[rMS-RPBEl] tetragonal ZrNiSi (zirconium nickel silicide) (space group I4/mmm, #139), (001) face, 19.4 Å thick film: DOS near E_F (about ±0.2 eV) = 0.677 states/eV per atom
[hybrid DFT (HSE06)] tetragonal CaSnS₂ (calcium tin sulfide) (space group P4/nmm, #129): volume per atom = 24.1 Å^3/atom
[DFT-LDA] monoclinic Ca₅ZnO₆ (calcium zinc oxide) (space group C2/m, #12), (010) face, 14.9 Å thick film: electron affinity = 1.61 eV
[hybrid DFT (HSE06)] (112̄0) rhombohedral intermetallic Ba₂Pt₂Al surface (space group R3̄m, #166), 8.7 Å thick film: calculated bandgap energy = 0.00 eV
[DFT (r2SCAN)] hexagonal MgZr₃C₂ (magnesium zirconium carbide) (space group P6₃/mmc, #194), neutral C self-interstitial, 36 atoms/cell: DOS near E_F (about ±0.4 eV) = 0.474 states/eV per atom
[BEEF-vdW] (100) tetragonal intermetallic ReGa₃ surface (space group P4₂/mnm, #136), 6.5 Å thick film (remark: doubtful: it includes the strain energy of another functional's geometry): γ_surf = 1.51 J/m2
[HSE12s] trigonal CsKNaP (cesium potassium sodium phosphide) (space group P3̄m1, #164), (101̄0) face, 9.0 Å thick film: calculated bandgap energy = 0.41 eV
[hybrid DFT (HSE06)] A15 Mo₃Ge (space group Pm3̄n, #223), substitutional Y impurity at the Mo site, site fraction 1/24: DOS near E_F (about ±0.4 eV) = 0.398 states/eV per atom
[WC] orthorhombic ScGa₂AlN₄ (scandium gallium aluminum nitride) (space group Ama2, #40) (remark: doubtful: it includes the strain energy of another functional's geometry): E_f = -0.98 eV/atom
[DFT (r2SCAN)] trigonal intermetallic RuRhCo (space group P3m1, #156), neutral Rh-on-Ru antisite defect, 27 atoms/cell: DOS near E_F (about ±0.4 eV) = 1.139 states/eV per atom, spin polarization near E_F = -16.63 %, largest single-site spin moment (m_max) = 2.027 μB
[DFT (PBEsol)] Hf₂Co₃Ge (hafnium cobalt germanide), film with its surfaces parallel to the (101̄0) planes, slab thickness of about 9 Å, indexed in the ordered cell, Co atoms nearest the surface replaced with Ni: E_vac − E_F = 4.13 eV
[MACE-MPA-0 (machine-learned potential)] orthorhombic intermetallic RuCo₃Ni₃Zn (space group Fmm2, #42): E_f = 0.04 eV/atom
[DD-RSH-CAM] YScAl2O6 (space group Pmn21): calculated bandgap energy = 8.70 eV
[DFT (r2SCAN)] tetragonal intermetallic TaRu₃IrCo₃ (space group P4̄m2, #115), neutral Ta-on-Co antisite defect (next to 2 Co, 2 Ir, 6 Ru and 2 Ta), 32 atoms/cell: DOS near E_F (about ±0.4 eV) = 1.081 states/eV per atom
[r²SCAN+rVV10] stillwellite-type lead borophosphate, neutral H interstitial, 24-atom supercell, elemental reference states: formation energy E_f = 2.97 eV
[DFT (PBEsol)] tetragonal intermetallic IrCo₂Al₃ (space group P4/mmm, #123), substitutional In impurity at the Ir site, site fraction 1/4: DOS near E_F (about ±0.4 eV) = 0.462 states/eV per atom, spin polarization near E_F = 12.65 %, largest single-site spin moment (m_max) = 0.461 μB